DFT results

- LaPtGaAl2 in I4mm: DFT (r2SCAN) La 5d projected DOS at the Fermi level (states/eV per La atom) 0.84, La 4f projected DOS at the Fermi level (states/eV per La atom) 0.096, Pt 5d projected DOS at the Fermi level (states/eV per Pt atom) 0.21, Ga 4s projected DOS at the Fermi level (states/eV per Ga atom) 0.025, Ga 4p projected DOS at the Fermi level (states/eV per Ga atom) 0.25, Al 3p projected DOS at the Fermi level (states/eV per Al atom) 0.38
- IrRh₉Co₂ in P4/mmm, tetragonal: DFT (r2SCAN) Co 3d projected DOS at the Fermi level (states/eV per Co atom) 0.85, Rh 4d projected DOS at the Fermi level (states/eV per Rh atom) 0.89, Ir 5d projected DOS at the Fermi level (states/eV per Ir atom) 1.07